| Compound | System | Method | Calculated band gap E_g [eV] |
|---|---|---|---|
| orthorhombic SiS₂ | biaxially strained by +2.4% in the (100) plane, cell otherwise fixed | HSE06@PBE | 3.8 |
| sinoite (Si₂N₂O) | uniaxially strained by +2% along [010] | PBE0@PBE | 7.2 |